Calculations on Al/Ru-terminated RuAl(110) with adsorbed CH2NC(CH3)NCH with optB88-vdW//rev-vdW-DF2 (remark: the same calculation in rev-vdW-DF2 missed its lab check; some starts fell apart, so it may be short-lived) yield an energy of formation from CH4(g), NH3(g) and H2(g) of 3.75 eV.
Calculations on the band of the antisymmetric Si-O stretch of OH bonded to Si (mixed with the Si-O stretch of O bonded to Hf and Si; 2 modes per cell) at the reacting site before the step O-H* + (O)2Hf(NEtMe)2* → (O)3Hf(NEtMe)* + HNEtMe (earlier: Hf(NEtMe)4 binds at O-H and loses NEtMe as HNEtMe, then the grafted group loses NEtMe as HNEtMe to another O-H) on a-SiO2 (4.1 OH/nm²) (slab model with a cell area of 1.5 nm²) with r2SCAN+rVV10 (remark: such values missed their lab check in r2SCAN+rVV10; one small patch, and a learned potential made the glass) yield a position of the band's lowest-lying mode in the harmonic approximation of 1019 cm-1 and a harmonic vibrational frequency of the band's highest mode of 1028 cm-1.
Calculations on a vacancy of O next to a vacancy of O in HfZrO4 in Pc (on the O site with 2 Hf + 2 Zr neighbours at a mean 2.19 Å and the O site with 2 Hf + 2 Zr neighbours at a mean 2.19 Å, net spin 0 μB at charge 0 and 1 μB at charge -1, in a metastable form at charge 0) with r2SCAN + one-dimensional multiphonon theory with HSE06 coupling (remark: one charge is never the lowest (negative U); from an extrapolated curve; such values missed their lab check badly, and real capture can be far faster) yield a direct multiphonon-emission cross section for conduction-band electron capture at 300 K, q = 0 of 2.4e-15 cm².
With DD-PBE0 on HSE06 geometries, we obtain for Ti on Mg's site next to a vacancy of Mg in MgO in Fm-3m (charge -2, spin 1, about C2v symmetry, nucleus: O with 6 Mg at 2.09 to 2.11 Å, 4.65 Å from the atom with the most spin, mean of 4 alike) an isotropic ¹⁷O HFCC of -0.37 MHz, an anisotropic ¹⁷O hyperfine coupling constant b (A∥ = a + 2b) of -0.13 MHz, a ¹⁷O quadrupole coupling constant of -0.08 MHz and a net unpaired spin inside the atomic Voronoi polyhedron of 0.001 electrons.
Calculations on an O atom (bonded to 1 Ga and 2 Zn; 3.29 Å from the defect) at an O vacancy holding one H (charge +1; as H on metal; the missing O was bonded to 4 Zn; nearest metals Zn at 2.0 Å, Zn at 2.0 Å, Zn at 2.9 Å, Zn at 2.9 Å and Zn at 3.3 Å) in a-In–Ga–Zn–O with cation ratio In:Ga:Zn = 1:3:6 with r²SCAN (remark: not checked against measurements; a learned potential made the glass; without the cell's charged background, about 0.2 eV higher per unit of positive charge; with the core hole its sign may differ) yield an O 1s BE shift (initial state only) vs. mean O BE of the defect-free film of -0.35 eV and an initial-state O 1s core-level shift (CLS) from the same atom's binding energy in the pristine structure of -0.10 eV.
Calculations on a gain peak (mostly the antisymmetric C-H stretch of CH3 bonded to Pt) in the infrared difference spectrum (after less before, reacting groups only, field normal to the surface, 20 cm-1 line width) of the step Pt(MeCp)Me3 → C9H15Pt* + H* (Pt(MeCp)Me3 dissociates at a C-H bond of the ring's methyl) on bare ruthenium (0001) substrate (slab model with a cell area of 1.0 nm²) with r2SCAN+rVV10 (remark: not checked against measurements; the product may have lower forms) yield an IR intensity gain per cell, expressed as a single line of equal peak height of 42 km/mol.
Calculations on an added F atom (bonded to 1 Si at 1.60 Å; 0.8 Å into the amorphous SiO2 from the interface at the Si face (0001) of 4H-SiC) at a Si dangling bond (backed by three C) with added F (charge 0; at the interface at the Si face (0001) of 4H-SiC) in a stack of N-incorporated SiO2 on the polar surfaces of 4H-SiC with HSE06 ΔSCF (remark: atoms' shifts narrowly missed their lab check; one small model of the interface) yield a F 1s BE (vs. 4H-SiC VBM, calibrated to one measured line) of 684.09 eV.
With DD-PBE0 on HSE06 geometries, we obtain for a Co(Si) center in zincblende Si0.5Ge0.5 in F-43m (an ordered alloy, charge 0, spin 1/2, about C3v symmetry, nucleus: Si with 4 Ge at 2.40 to 2.41 Å, 3.89 Å from the atom with the most spin, mean of 6 alike) (remark: may be spin-contaminated; the isotropic part lacks core polarization) a ²⁹Si isotropic hf coupling (A_xx + A_yy + A_zz)/3 of -0.30 MHz and an axial component b of the ²⁹Si hyperfine tensor (A∥ = a + 2b) of 1.75 MHz.